{"compound": "orthorhombic HgP2", "space_group": "Pna2_1, No. 33", "system": "C_P, 4a site at x = 0.01, y = 0.73, z = 0.15, growth conditions giving the lowest defect formation energy", "method": "r2SCAN with HSE06 band edges", "formation energy with Fermi level at valence band top (charge +1) [eV]": 2.68, "formation energy with Fermi level at valence band top (charge -1) [eV]": 3.15}
{"compound": "tetragonal AgCsO", "space_group": "I4/mmm, No. 139", "system": "Ag_i, at the allowed chemical potentials that minimize its formation energy", "method": "r2SCAN+rVV10 with HSE06 band edges", "formation energy with Fermi level at valence band top (charge +1) [eV]": 1.00, "formation energy with Fermi level at valence band top (charge 0) [eV]": 1.70, "formation energy with Fermi level at valence band top (charge -1) [eV]": 3.69}
{"compound": "tetragonal Ru2K4OCl10", "space_group": "I4/mmm, No. 139", "system": "V_K, Wyckoff 4c, x = 0, y = 0.5, z = 0, at equilibrium with the competing phases the host would decompose into", "method": "r2SCAN+rVV10 with HSE06 band edges", "formation energy with Fermi level at valence band top (charge +1) [eV]": 2.43, "formation energy with Fermi level at valence band top (charge -1) [eV]": 2.50}
{"compound": "tetragonal ordered BeGe0.5Si0.5As2", "space_group": "I-4, No. 82", "system": "Al_Si, at the allowed chemical potentials that minimize its formation energy", "method": "r2SCAN with HSE06 band edges", "formation energy with Fermi level at valence band top (charge 0) [eV]": 0.64, "formation energy with Fermi level at valence band top (charge -1) [eV]": 0.68}
{"compound": "orthorhombic ZnCa2O3", "space_group": "Cmc2_1, No. 36", "system": "Zn_Ca, at the allowed chemical potentials that minimize its formation energy", "method": "r2SCAN with HSE06 band edges", "formation energy with Fermi level at valence band top (charge 0) [eV]": 0.11}
{"compound": "monoclinic In2HgCu2S5", "space_group": "Cm, No. 8", "system": "In_Hg, at the allowed chemical potentials that minimize its formation energy", "method": "r2SCAN with HSE06 band edges", "formation energy with Fermi level at valence band top (charge +1) [eV]": -0.27, "formation energy with Fermi level at valence band top (charge 0) [eV]": 0.47}
{"compound": "monoclinic As2SeS2", "space_group": "P2_1/c, No. 14", "system": "V_S, Wyck. 4e, frac. coords 0.37 0.63 0.38, defect's lowest-energy growth limit", "method": "r2SCAN+rVV10 with HSE06 band edges", "remark": "further charges may be stable", "formation energy with Fermi level at valence band top (charge +2) [eV]": 0.02, "formation energy with Fermi level at valence band top (charge +1) [eV]": 0.49, "formation energy with Fermi level at valence band top (charge 0) [eV]": 0.90}
{"compound": "tetragonal Bi2DyO4I", "space_group": "P4/mmm, No. 123", "system": "F_O, at the allowed chemical potentials that minimize its formation energy", "method": "r2SCAN with HSE06 band edges", "formation energy with Fermi level at valence band top (charge +1) [eV]": -1.26, "formation energy with Fermi level at valence band top (charge 0) [eV]": 0.90}